* h-boron nitride (P6₃/mmc), B_N–N_B center, at the measured lattice, charge 0, atom: B with 2 N at 1.41 to 1.45 Å and 1 B at 1.67 Å, 1.6 Å from the defect: HSE06 ΔSCF on r²SCAN geometries (remark: such values missed their lab check, which had only other elements) ΔBE(B 1s) vs. defect-free bulk -1.33 eV
* 4H-silicon carbide (P6₃mc), B_Si–C_Si center, 4H polytype, charge +1, on the Si site with 4 C at 1.88 to 1.89 Å, atom: B with 3 C at 1.63 Å, part of the defect: HSE06 ΔSCF on r²SCAN geometries (remark: such values missed their lab check, which had only other elements) B 1s XPS chemical shift vs. B on the Si site (q = -1) 1.27 eV
* (101) surface of α-cristobalite SiO₂ with a single-silanol density of 4.9 nm⁻², B atom (in BCl; bonded to Cl, and to 2 O of the surface) of the adsorbed product of the step O-H* + O-BCl2* → (O)2BCl* + HCl (earlier: BCl3 binds at O-H and loses Cl as HCl), adsorption density 0.61 nm⁻²: r²SCAN ΔSCF on r²SCAN+rVV10 geometries (remark: not checked against measurements; the product may have lower forms) B 1s core-level shift with respect to B bound to 3 Cl atoms in gaseous BCl₃ -0.59 eV, B 1s CLS in the initial-state approximation, relative to B bonded to 3 Cl in an isolated BCl₃ molecule -0.43 eV, screening contribution to the B 1s binding energy shift with respect to B bound to 3 Cl atoms in gaseous BCl₃ -0.16 eV
* cubic boron arsenide (F4̄3m), Si_As–v_B center, charge -2, atom: B with 1 Si at 2.02 Å and 3 As at 2.07 to 2.10 Å, 2.0 Å from the defect: PBEsol ΔSCF on r²SCAN geometries (remark: such values missed their lab check, which had only other elements; one k-point can split like atoms by about 0.3 eV) ΔBE(B 1s) vs. defect-free bulk -1.16 eV